First-principles data

Calculations on Ta(CH3)3Cl2* + H* → Ta(CH3)2Cl2* + CH4* at the Si-terminated (10-12) facet of TaSi2 with 13.8 H per nm² already preadsorbed (1.53 nm² cell) with RPBE//rev-vdW-DF2 (remark: the surface itself rearranges; the layer rearranges into a higher form than its reference, and a lower one may exist; it binds differently on the clean surface) yield a ΔE_TS relative to the clean surface (gas-phase reference for both) of 0.84 eV.
Calculations on the reaction Rh(C2H4)2(acac)* → Rh(C2H4)(acac)* + C2H4* on Rh(211) precovered with 5.6 CH3 per nm² (1.78 nm² cell, acac: acetylacetonate) with RPBE//rev-vdW-DF2 (remark: DFT didn't follow the whole path; it binds differently on the clean surface) yield a ΔE_TS relative to the clean surface (gas-phase reference for both) of 2.95 eV.
Calculations on the reaction Mo((CH3)3CN)2Cl2* → Mo((CH3)3CN)2Cl* + Cl* on Mo(110) precovered with 6.8 Cl per nm² (1.75 nm² cell) with optB88-vdW//rev-vdW-DF2 (remark: the same calculation in rev-vdW-DF2 missed its lab check on clean surfaces' barriers; an earlier saddle may be higher; the clean surface's value is doubtful) yield a ΔE_TS relative to the clean surface (gas-phase reference for both) of 3.57 eV.
With optB88-vdW//rev-vdW-DF2, we obtain for CH3OH* → CH3* + OH* on the Ru(0001) surface with 1.9 (Cp) nm⁻² preadsorbed (1.59 nm² cell) (remark: the same calculation in rev-vdW-DF2 missed its lab check on clean surfaces' barriers; the clean surface's cell may differ in width) a ΔE_TS relative to the clean surface (gas-phase reference for both) of 0.08 eV.
With optB88-vdW//rev-vdW-DF2, we obtain for the reaction SiH3N(CH3)2* → N(CH3)2* + SiH3* on Si-terminated IrSi(011) (axes b < a < c) precovered with 7.6 Cl per nm² (1.57 nm² cell) (remark: the same calculation in rev-vdW-DF2 missed its lab check on clean surfaces' barriers; the layer rearranges into a higher form than its reference, and a lower one may exist; it binds differently on the clean surface; the clean surface's value is doubtful) a ΔE_TS relative to the clean surface (gas-phase reference for both) of 2.66 eV.
Calculations on the reaction Ir(C2H4)2(acac)* → Ir(C2H4)(acac)* + C2H4* on Ir(111) precovered with 5.0 C2H5 per nm² (1.61 nm² cell, acac: acetylacetonate) with optB88-vdW//rev-vdW-DF2 (remark: the same calculation in rev-vdW-DF2 missed its lab check on clean surfaces' barriers; DFT didn't follow the whole path; it binds differently on the clean surface; the clean surface's value is doubtful) yield a ΔE_TS relative to the clean surface (gas-phase reference for both) of 3.02 eV.
With RPBE//rev-vdW-DF2, we obtain for the transfer of one chlorine atom from AlCl3* to the surface, leaving AlCl2*, on Al3Sc(111) (Al/Sc-terminated, 4.3 preadsorbed N(CH3)2/nm²) (1.16 nm² cell) (remark: the saddle has no imaginary mode on a rigid slab; the surface itself rearranges; it binds differently on the clean surface) a ΔE_TS relative to the clean surface (gas-phase reference for both) of 1.67 eV.
With rev-vdW-DF2, we obtain for the reaction Ni(CO)4* → Ni(CO)3* + CO* on the Ni/Si termination of NiSi(111) precovered by CO at 6.9 per nm² (1.16 nm² cell) (remark: this method missed its lab check on clean surfaces' barriers; the surface itself rearranges; the layer rearranges into a higher form than its reference, and a lower one may exist; it binds differently on the clean surface; the clean surface's value is doubtful) a ΔE_TS relative to the clean surface (gas-phase reference for both) of 0.84 eV.